Simulation summary

| Compound | Symmetry | Functional | Result |
|---|---|---|---|
| Ni3OF5 | P21 | r2SCAN+U | average QTAIM charge of Ni 1.52 e; average QTAIM charge of O -0.78 e; average QTAIM charge of F -0.75 e |
| Ba7AuBi2O2 | I4/mmm | r2SCAN+rVV10 | average QTAIM charge of Ba 1.25 e; average QTAIM charge of Au -2.07 e; average QTAIM charge of Bi -1.85 e; average QTAIM charge of O -1.49 e |
| KCd2P3O10 | P2_1/m | r²SCAN | average QTAIM charge of K 0.90 e; average QTAIM charge of Cd 1.46 e; average QTAIM charge of P 3.87 e; average QTAIM charge of O -1.54 e |
| K2EuTa5O15 | Pbam | r²SCAN | average QTAIM charge of K 0.88 e; average QTAIM charge of Eu 2.10 e; average QTAIM charge of Ta 3.07 e; average QTAIM charge of O -1.28 e |
| C18H10Br2N2O4 | P2_1/c | r2SCAN+rVV10 | average QTAIM charge of C 0.30 e; average QTAIM charge of H 0.20 e; average QTAIM charge of O -1.18 e; average QTAIM charge of N -1.29 e; average QTAIM charge of Br -0.02 e |
| Sc4Ni2RuIn | R-3m | r²SCAN | average QTAIM charge of Sc 1.48 e; average QTAIM charge of Ni -1.30 e; average QTAIM charge of Ru -2.03 e; average QTAIM charge of In -1.28 e |
| HgCdSe2 | P-4m2 | r2SCAN+rVV10 | average QTAIM charge of Hg 0.44 e; average QTAIM charge of Cd 0.81 e; average QTAIM charge of Se -0.62 e |
| V3CAs | Cmcm | r²SCAN | average QTAIM charge of V 1.09 e; average QTAIM charge of C -1.86 e; average QTAIM charge of As -1.42 e |
| Na2LiAlH6 | R-3 | r²SCAN | average QTAIM charge of Na 0.87 e; average QTAIM charge of Li 0.87 e; average QTAIM charge of Al 2.35 e; average QTAIM charge of H -0.83 e |
| Chevrel phase InMo6S8 | - | r²SCAN | average QTAIM charge of In 1.23 e; average QTAIM charge of Mo 1.02 e; average QTAIM charge of S -0.91 e |
| Ra2AlCmO5 | P2_1/m | r²SCAN | average QTAIM charge of Ra 1.59 e; average QTAIM charge of Al 2.53 e; Bader partial charge averaged over Cm sites 2.05 e; average QTAIM charge of O -1.55 e |
| Ba8Rh3Ag | R-3m | r2SCAN+rVV10 | average QTAIM charge of Ba 0.84 e; average QTAIM charge of Rh -1.76 e; average QTAIM charge of Ag -1.27 e |